According to rev-vdW-DF2, an ordered monolayer of the phosphonic acid C4H11O3P (R-PO(OH)2 → RPO3H* + ½ H2, R = butyl) on bare tetragonal W2N(001), of the β-Mo2N type (3.64 molecules per nm², 2 per cell) has a number of gauche bonds in the tails of 0 per cell, a mean number of bonds to the surface of 2.5 per molecule and a mean bond length from the molecule's O to the surface's W of 2.20 Å.

According to rev-vdW-DF2, an ordered monolayer of the carboxylic acid C9H18O2 (R-COOH → RCOO* + H*, R = octyl, H* on a surface anion) on bare rutile GeO2(110) (4.2 molecules/nm², 3 per cell) (remark: sensitive to the slab's thickness; protons moved, so the layer isn't quite the equation's product) has a number of gauche bonds in the tails of 0 per cell, a mean number of bonds to the surface of 1.33 per molecule and a mean bond length from the molecule's O to the surface's Ge of 2.01 Å.

According to rev-vdW-DF2, an ordered monolayer of the thiol C11H25NS (R-SH → RS* + ½ H2, R = 11-aminoundecyl) on Rh(111) (clean surface) (4.6 molecules/nm², 2 per cell) has a number of gauche bonds in the tails of 0 per cell, a mean number of bonds to the surface of 3 per molecule and a mean bond length from the molecule's S to the surface's Rh of 2.38 Å.

According to rev-vdW-DF2, an ordered monolayer of the phosphonic acid C11H25O4P (R-PO(OH)2 → RPO3H* + ½ H2, R = 11-hydroxyundecyl) on Pt(111) (clean surface) (4.28 molecules/nm², 2 per cell) has a number of gauche bonds in the tails of 0 per cell, a mean number of bonds to the surface of 2 per molecule and a mean bond length from the molecule's O to the surface's Pt of 2.17 Å.

According to rev-vdW-DF2, an ordered monolayer of the sulfonic acid C18H38O3S (R-SO3H → RSO3* + ½ H2, R = octadecyl) on Ir(111) (clean surface) (4.49 molecules/nm², 2 per cell) has a number of gauche bonds in the tails of 0 per cell, a mean number of bonds to the surface of 2.5 per molecule and a mean bond length from the molecule's O to the surface's Ir of 2.20 Å.

At the rev-vdW-DF2 level, an ordered monolayer of the amine C4H11N (R-NH2 → RNH2*, R = butyl) on bare (010) facet of the β polymorph of Ga2O3 (2.91 molecules/nm², 2 per cell) (remark: includes a rearrangement of the surface) shows a number of gauche bonds in the tails of 0 per cell, a mean number of bonds to the surface of 1 per molecule and a mean bond length from the molecule's N to the surface's Ga of 2.04 Å.

According to rev-vdW-DF2, an ordered monolayer of the phosphonic acid C11H26NO3P (R-PO(OH)2 → RPO3H* + H*, R = 11-aminoundecyl, H* on a surface anion) on bare rutile TiO2(110) (3.49 molecules/nm², 2 per cell) (remark: sensitive to the slab's thickness; protons moved, so the layer isn't quite the equation's product) has a number of gauche bonds in the tails of 0 per cell, a mean number of bonds to the surface of 1.5 per molecule and a mean bond length from the molecule's O to the surface's Ti of 2.08 Å.

According to rev-vdW-DF2, an ordered monolayer of the carboxylic acid C5H10O2 (R-COOH → RCOO* + ½ H2, R = butyl) on uncoated ZrN(100) substrate (3.82 molecules/nm², 2 per cell) has a number of gauche bonds in the tails of 0 per cell, a mean number of bonds to the surface of 2 per molecule and a mean bond length from the molecule's O to the surface's Zr of 2.21 Å.